crystal & symmetry & functional & result \\
\hline
Tl2PbTcBr8 & P2/m & r2SCAN+rVV10 & electron DOS mass m$_{de}$ 7.3 mₑ; effective conduction band density of states (300 K) 4.9e+20 cm^-3; E(next same-spin CB) − E(lowest CB) 0.02 eV; effective mass of holes 1.2 mₑ; valence band DOS mass 1.5 mₑ; valence band effective density of states N$_v$ at 300 K 4.5e+19 cm^-3 \\
C$_{11}$H$_{14}$N$_2$O$_4$S & No. 4 & r2SCAN+rVV10 & electron DOS mass m$_{de}$ 4.8 mₑ; effective conduction band density of states (300 K) 2.6e+20 cm^-3; energy difference between the first and second conduction bands 0.00 eV; effective mass of holes 5.6 mₑ; valence band DOS mass 4.8 mₑ; valence band effective density of states N$_v$ at 300 K 2.6e+20 cm^-3 \\